DFT results

Q: What does DFT (PBEsol) give for SnGe4Te5 [Cm] (-1% uniaxial strain along [100])?
A: The longest Te bond length in the first coordination shell is 3.240 Å and the average strain perpendicular to the loading direction is 0.233 %.

Q: What does r2SCAN+D3(BJ) give for As2 Te5 [C2/m, No. 12] (+1% biaxial strain in the (100) plane)?
A: The longest Te bond length in the first coordination shell is 3.001 Å.